First-principles data

Q: What does MACE-MPA-0 (machine-learned potential) give for α-quartz silica in P3221?
A: The relative energy E_rel (reference: P1 structure) is -30.42 meV atom⁻¹.

Task: estimate the LDA result for ordered Ge0.125Si0.875 in Cm (space group Cm before optimization) (remark: doubtful: it includes the strain energy of another functional's geometry).
Answer: relative energy E_rel (reference: P1 structure) -0.13 meV atom⁻¹